Computed values

* disordered RuO2 layer on Ru(0001), with 3.8 OH per nm² (a model of ruthenium's native oxide), reaction SiMe2(NMe2)2 → SiC6H18N2(H)* (in which the surface's O-H bond parts, with what it took from the surface in brackets; SiMe2(NMe2)2 = bis(dimethylamino)dimethylsilane), 1.57 nm² cell: rev-vdW-DF2//r²SCAN+rVV10 (remark: not checked against measurements; its electronic state is in doubt; one patch of a glass that a learned potential made) ΔE_rxn (separated reactants → adsorbed products) -1.46 eV
* Ge(100) 2×1 with both atoms of every dimer bearing one Cl, etch step (*Ge)2GeCl2 → the surface without it + GeCl2(g) (GeCl2 leaving; once the site has reacted with 1 HCl), lateral cell area of 1.28 nm²: HSE06-D3(BJ)//r²SCAN+rVV10 (remark: not checked against measurements; includes the strain of a crowded layer) energy change of the surface reaction up to the adsorbed products, without desorption 1.34 eV
* pristine Mo(110), reaction Mo(MeCp)(CO)2(NO) → O* + C8H7MoNO2* (Mo(MeCp)(CO)2(NO) = dicarbonyl(methylcyclopentadienyl)(nitrosyl)molybdenum) at a full inhibitor layer of acetylacetone (enol) (bound by Hacac → C5H7O2* + ½ H2; 3.3 per nm²), lateral cell area: 1.54 nm²: optB88-vdW//r²SCAN+rVV10 (remark: not checked against measurements; a spectator ligand has slipped on or left its metal; the inhibitors move aside, over an unknown barrier) ΔE_rxn (separated reactants → adsorbed products) -0.92 eV
* pristine Co(0001), reaction [C5H7O2]* + HfCl4 → Cl* + [C5H7O2]HfCl3* at a full inhibitor layer of acetylacetone (enol) (bound by Hacac → C5H7O2* + ½ H2; 2.7 per nm²), lateral cell area: 1.47 nm²: optB88-vdW//r²SCAN+rVV10 (remark: not checked against measurements) ΔE_rxn (separated reactants → adsorbed products) -1.05 eV
* reaction Ru(Me-amd)* → Ru* + Me-amd* on Ru(10-11), Me-amd: N,N'-dimethylacetamidinate: r²SCAN+rVV10//rev-vdW-DF2 (remark: this method puts whole depositions too far uphill) reaction energy at infinite separation of the adsorbed species -0.31 eV
* CH3NH* → CH3* + NH* on the Sc/Si-terminated ScSi(010) surface (lattice parameters c < a < b): rev-vdW-DF2 (remark: not checked against measurements; the program warned about an electronic state) reaction energy at infinite separation of the adsorbed species 0.00 eV
* dissociation of adsorbed Ti(CH3C(CH3)O) into adsorbed Ti and adsorbed CH3C(CH3)O on N/Ti-terminated TiN(100): rev-vdW-DF2 (remark: this method puts whole depositions too far uphill) reaction energy at infinite separation of the adsorbed species 1.55 eV
* dissociation of adsorbed Si2Cl6 into 2 adsorbed SiCl3 on the Si-terminated NbSi2(10-12) surface: optB88-vdW//rev-vdW-DF2 (remark: not checked against measurements) reaction energy at infinite separation of the adsorbed species -1.14 eV
* reaction tmeda* + O* → CH3N(CH3)CH2CHN(CH3)CH3* + OH* on Ni(111), tmeda: tetramethylethylenediamine: r²SCAN+rVV10//rev-vdW-DF2 (remark: not checked against measurements) reaction energy at infinite separation of the adsorbed species -0.20 eV
* the reaction Al(CH3)F* → Al(CH3)* + F* on Al/Ir-terminated IrAl(110): rev-vdW-DF2 (remark: this method puts whole depositions too far uphill) reaction energy at infinite separation of the adsorbed species 0.84 eV
* the reaction CHOH* → CH* + OH* on Al-terminated Al3Ti(110): rev-vdW-DF2 (remark: not checked against measurements) reaction energy at infinite separation of the adsorbed species -1.91 eV
* COOH(ad) → CO2(ad) + H(ad) on β-Mo2N(001) (Mo/N-terminated): r²SCAN+rVV10//rev-vdW-DF2 (remark: not checked against measurements) reaction energy at infinite separation of the adsorbed species -0.80 eV
* reaction Mo(CO)* → Mo* + CO* on Si-terminated hexagonal MoSi2(10-11): RPBE//rev-vdW-DF2 (remark: this method puts whole depositions too far uphill) reaction energy at infinite separation of the adsorbed species 0.43 eV
* reaction Al(N(CH3)2)2(Cp)* → Al(N(CH3)2)2* + (Cp)* on Al-terminated Al3Ta(110): rev-vdW-DF2 (remark: this method puts whole depositions too far uphill) reaction energy at infinite separation of the adsorbed species 0.10 eV
* amorphous-phase Si4O5N2, reaction Si-N + HF → Si-F + H-N of one molecule with one Si-N bond, attack at Si bearing 2 O and 2 N, one 1.73 Å bond chosen as representative, leaving N attached to 3 Si with its other bonds 131° and 131° from it: PBE0-D3(BJ) on r²SCAN+rVV10 geometries (remark: the same calculation in r2SCAN+rVV10 missed its lab check on reaction energies; a learned potential made the glass; the attacked bond doesn't fully break) energy of the product minus that of the free molecule plus the empty glass -0.18 eV
* the reaction CH3NH* → CH2NH* + H* on Ni/Si-terminated NiSi(010) (axes b < a < c): RPBE//rev-vdW-DF2 (remark: not checked against measurements) reaction energy at infinite separation of the adsorbed species -0.19 eV
* loss of one H atom from adsorbed CH3OH to the Rh(111) surface, leaving CH2OH* and H*, at a CO precoverage of 9.9 per nm², simulation cell of 1.01 nm² in the surface plane: r²SCAN+rVV10//rev-vdW-DF2 (remark: not checked against measurements; the slab's lower magnetic state isn't used) reaction energy at infinite separation of the adsorbed species 0.55 eV
* otherwise clean Si(001)-2x1 strained in plane by +1.5%, reaction PH2* → PH* + H* (decomposition of an adsorbed fragment; the group's H moves to a surface Si atom that is two bonds from its site, and its P atom bonds to a surface Si atom that is bonded to its site) at the two atoms of one dimer (Si-PH2 and Si-H), 2.44 nm² slab cell: r²SCAN+rVV10 (remark: not checked against measurements; a bare dimer is flat rather than buckled in some state; on this stretched face a flat dimer may be lower) reaction energy -0.26 eV, ΔE to the best-site product found -0.63 eV
* the reaction TiCpCl3* + Al* → TiCpCl2* + AlCl* on Al-terminated γ-TiAl(110): RPBE//rev-vdW-DF2 (remark: this method puts whole depositions too far uphill; may include the slab's own magnetism) reaction energy at infinite separation of the adsorbed species -1.32 eV
* amorphous HfO2 with 6.7 OH per nm², reaction ethanedithiol → C2H5S2* + H* (by S-H scission; ethanedithiol = 1,2-ethanedithiol), 1.19 nm² cell: rev-vdW-DF2//r²SCAN+rVV10 (remark: not checked against measurements; one patch of a glass that a learned potential made) ΔE_rxn (separated reactants → adsorbed products) -0.78 eV
* Al(N(CH3)2)(Me-amd)* → Al(Me-amd)* + N(CH3)2* on the Al/Sc-terminated Al3Sc(111) surface, Me-amd: N,N'-dimethylacetamidinate: r²SCAN+rVV10//rev-vdW-DF2 (remark: this method puts whole depositions too far uphill) reaction energy at infinite separation of the adsorbed species 0.54 eV
* reaction Ni(tmeda)Cl2* + SiH3* → Ni(tmeda)Cl* + SiH3Cl* on Si-terminated NiSi2(111), tmeda: tetramethylethylenediamine: optB88-vdW//rev-vdW-DF2 (remark: this method puts whole depositions too far uphill) reaction energy at infinite separation of the adsorbed species -0.79 eV
* the reaction SiF* + H* → HF* + Si* on Si-terminated tetragonal WSi2(112): rev-vdW-DF2 (remark: not checked against measurements; the surface itself rearranges) reaction energy at infinite separation of the adsorbed species 1.44 eV
* conversion of adsorbed CH3CHC(O)CHCCC and adsorbed oxygen into adsorbed CH2CHC(O)CHCCC and adsorbed OH on Ir(211): rev-vdW-DF2 (remark: not checked against measurements) reaction energy at infinite separation of the adsorbed species -0.22 eV